Calculated properties

Crystal  System  Theory  Remark  O 1s BE shift from O with 2 bonded H neighbors in H<sub>2</sub>O vapor [eV]
a-Al<sub>2</sub>O<sub>3</sub> (7.2 OH/nm²)  O atom (bonded to O and Al of the surface) of reacted atomic O (turned into HO2 (with OH from the slab, on Al)), coverage 0.90 per nm²  HSE06 ΔSCF on r2SCAN+rVV10 geometries  not checked against measurements; one small patch, and a learned potential made the glass; the surface is metastable, as it has a lower form; other products may be lower; less sure, as electrons probably drifted into a level that the hole pulls down  -2.51